1. RuIrCu₃Al₅ in No. 8: DFT (PBEsol) volume 14.0 A^3/atom
2. Sc₆Mn₃AlGa₂C₃ in No. 12: MS-PBEl (remark: doubtful: it includes the strain energy of another functional's geometry) formation energy per atom -0.46 eV atom⁻¹
3. SrPtAl2 in R-3m, (11-20) surface, 4.3 Å film: PET-OMat-S (machine-learned potential) surface energy 0.87 J/m²
4. PtAu₂ in No. 139: r2SCAN-L density of states within about 0.4 eV of the Fermi energy 0.452 states/eV per atom
5. Cs3AgF4 in Immm: HSE06 hybrid DFT calculated energy gap 4.05 eV
6. Hf2CoGe2 in Cmmm, Fe substituting for Co, 1 in 6: PET-OMat-S (machine-learned potential) (remark: doubtful: it relaxed to a cell whose proportions differ from the given one's by over 8%) energy of substitution 0.20 eV
7. SnGe₅Se₃Te₃ in No. 8, neutral selenium-on-germanium antisite (site 5 of 5), 36-site supercell: DFT-LDA calculated energy gap between occupied and unoccupied states 0.000 eV
8. InGa2AlAs4 in C2/m, neutral Cu interstitial, 32-atom cell: r2SCAN meta-GGA largest displacement magnitude among host-lattice atoms 0.351 Å
9. (110) Sc₄RhGa₃ surface in No. 123, 7.0 Å thick layer: HSEsol electron work function 4.02 eV
10. Sc₃ZrGa₁₂ in No. 123, neutral gallium monovacancy (site 2 of 5), 32-site supercell: HSE06 hybrid DFT (remark: doubtful) density of states within about 0.4 eV of the Fermi energy 0.289 states/eV per atom
11. Ta6GaSb in Pm-3, neutral Ga vacancy, 32-atom cell, from the pure elements: r2SCAN+SOC (remark: doubtful: it includes the strain energy of another functional's geometry) energy of formation 4.72 eV
12. MgNi₅, (010)-oriented film, approximately 11 Å thick, with Au on the outermost Ni sites: mBEEF magnetic moment per atom 0.24 μ_B/atom
13. Zr₂AgAuZn₄ in No. 38: PET-OMAD-S (machine-learned potential) volume 16.5 A^3/atom
14. Sr2Ti2As2OF2 in I4/mmm, (100) surface, 4.0 Å film: DFT-LDA electron work function 3.23 eV
15. (010) K₂TlBr₃ surface in No. 71, 9.8 Å thick layer: HSE06 hybrid DFT average nearest-neighbor distance 3.295 Å, distance between the top and bottom atomic planes of the slab 6.764 Å, shortest interatomic distance d_min 3.281 Å
16. Ta2C in P-31m: DFT-LDA density of states within about 0.2 eV of the Fermi energy 0.362 states/eV per atom
17. HfNbSn₂S₈, two-dimensional (2D) nanosheet: HSE12s density of states within about 0.4 eV of the Fermi energy 0.240 states/eV per atom
18. Zr₂Co₂Ni in No. 71: r2SCAN meta-GGA calculated energy gap 0.00 eV
19. InGaAs₂ in No. 25, sulfur atom occupying an arsenic lattice site (next to 3 Ga and 1 In), 1 out of 12: rVV10 (remark: doubtful: it includes the strain energy of another functional's geometry) energy of substitution -0.31 eV
20. Nb3CrAl2C2 in P3m1, (11-20) surface, 7.6 Å film: DFT (PBEsol) average nearest-neighbor distance 2.204 Å, distance between the top and bottom atomic planes of the slab 6.159 Å, shortest interatomic distance d_min 1.885 Å
21. Bi₂IBr₅ in No. 1: HISS (remark: doubtful: it includes the strain energy of another functional's geometry) mixing energy relative to BiBr₃ and BiI₃ in the R-3 structure 1.491 meV atom⁻¹
22. NaLiZnTe2 in P3m1, (11-20) surface, 6.6 Å film: r2SCAN+SOC (remark: doubtful: it includes the strain energy of another functional's geometry) surface energy 0.32 J/m²
23. YScPd₄Sn₂ in No. 166, antimony atom occupying a tin lattice site, 1 out of 8: r2SCAN meta-GGA lattice parameter along the a axis 4.658 Å, unit cell dimension c 23.62 Å, average of the 14 shortest interatomic distances from the doping site 3.100 Å, volume change per atom 0.040 %
24. Nb₂Mo₃S₇Se₃ in No. 8, neutral sulfur-on-molybdenum antisite (next to 4 S and 2 Se), vs. pure elements, 45 atoms/cell: HSE06+D3(BJ) (remark: doubtful: it includes the strain energy of another functional's geometry) energy of formation 5.47 eV